First-principles data

When Al₂ZnNiIr₂Zr₃ (Cm) is calculated with MS-B86bl, the density of electronic states g(E) within roughly 0.4 eV on either side of the Fermi level is 0.568 states/eV per atom.